First-principles data

In3Se4, neutral Se vacancy defect (6-fold site) in a sheet, 28-atom cell
functional: r²SCAN+SOC
remark: doubtful
work function: 5.09 eV

RaCrS2, (001) slab, about 9 Å thick (on the ordered crystal's own axes)
functional: LDA
work function: 3.10 eV